DFT results

formula  space group  case  functional  result
hcp Al  -  -  WC  N(E) within ~0.2 eV of E_F 0.411 states/eV per atom; average v_F 15.13 10⁵ m/s
K2HfRuO6  Fm-3m  on the lattice of K2NbRuO6  rev-vdW-DF2+SOC  N(E) within ~0.2 eV of E_F 0.469 states/eV per atom
Ag2HgSbTe4  I-42m  -  mTASK  N(E) within ~0.2 eV of E_F 0.395 states/eV per atom
PdMoZr2  P4/mmm, No. 123  at the lattice parameters of Ta2MoPd  PBEsol+SOC  N(E) within ~0.2 eV of E_F 0.594 states/eV per atom; average v_F 3.541 10⁵ m/s
HfSc2Zn  P4/mmm, No. 123  -  WC  N(E) within ~0.2 eV of E_F 1.074 states/eV per atom; average v_F 2.218 10⁵ m/s
Co2NbMg  P4/mmm, No. 123  at the lattice parameters of MgNbPt2  r2SCAN  N(E) within ~0.2 eV of E_F 0.855 states/eV per atom
AuSO4  I-4, No. 82  -  r²SCAN+D4  N(E) within ~0.2 eV of E_F 0.675 states/eV per atom
MgIrSb  F-43m  -  r2SCAN  N(E) within ~0.2 eV of E_F 0.566 states/eV per atom; average v_F 7.253 10⁵ m/s
NiZnNbTa  P4mm, No. 99  -  HISS+SOC  N(E) within ~0.2 eV of E_F 0.624 states/eV per atom; average v_F 4.248 10⁵ m/s
GeSi6C  P3m1, No. 156  biaxially strained by +1.5% in the (0001) plane, cell otherwise fixed  r2SCAN  N(E) within ~0.2 eV of E_F 0.055 states/eV per atom; energy relative to the unstrained structure 5.986 meV per atom; average of the two in-plane principal stresses (tension taken as positive) 3.463 GPa
NiCo4Sc5  P4/mmm, No. 123  uniaxially strained by +1.6% along [100]  PBEsol  N(E) within ~0.2 eV of E_F 0.544 states/eV per atom; spin polarisation in the vicinity of the Fermi level 20.29 %; highest spin magnetic moment among all atomic sites 0.405 Bohr magnetons; energy relative to the unstrained structure 1.176 meV per atom; σ_uniaxial (tensile > 0) 1.942 GPa
Pt2WTi3  P4/mmm, No. 123  -  vdW-DF-cx  N(E) within ~0.2 eV of E_F 0.936 states/eV per atom
WTa3  P2/m, No. 10  -  AM05  N(E) within ~0.2 eV of E_F 1.006 states/eV per atom; average v_F 4.867 10⁵ m/s
Mg3CuGa2Al3  P-62m  -  vdW-DF3-opt1  N(E) within ~0.2 eV of E_F 0.299 states/eV per atom
SrAg4Sb2  R-3m  -  HSE06  N(E) within ~0.2 eV of E_F 0.096 states/eV per atom
WOBr3  C2/m, No. 12  uniaxially strained by +2% along [100]  rVV10  N(E) within ~0.2 eV of E_F 0.976 states/eV per atom